Computed values

MACE-MPA-0 (machine-learned potential) run on anatase-type ZrO₂(001) surface [I4₁/amd], 8.1 Å film finished: specific surface energy = 1.10 J/m^2 [experiment: ZrO2 (phase not stated): mean surface energy 0.6 J/m²]